First-principles data

r²SCAN run on CoSi2 (Fm-3m), free-standing 1.23 nm thick (111) film, 12 atomic layers, both faces Si-terminated and cut 0.77 Å above the next Co layer, with 8.2 O atoms/nm² adsorbed in an ordered layer on the top face, 300 K, current along [10-1], by projection on atomic spheres finished: layer-resolved ballistic conductance fraction (layer 6 from the top, Si plane) = 2.4 %, layer-resolved ballistic conductance fraction (layer 7 from the top, Si plane) = 2.4 %, layer-resolved ballistic conductance fraction (layer 8 from the top, Co plane) = 17.1 %, layer-resolved ballistic conductance fraction (layer 9 from the top, Si plane) = 2.3 %, layer-resolved ballistic conductance fraction (layer 10 from the top, Si plane) = 2.8 %, layer-resolved ballistic conductance fraction (layer 11 from the top, Co plane) = 21.6 %